Computed values

According to HSEsol, the (110) face of MgIr8 in I4/mmm (11.5 Å thin film) has a work function φ of 5.6 eV.

At the DFT (LDA) level, the (100) surface of SrCeI4 in C2/c (8.3 Å film) shows a work function φ of 4.0 eV.

According to DFT-r2SCAN, the (101) surface of ZrNb4Mn5 in P4/mmm (9.0 Å film) has a work function φ of 3.9 eV.

At the DFT-r2SCAN level, the (001) face of NbWMo2C2 in P21 (18.2 Å thin film) shows a work function φ of 3.9 eV.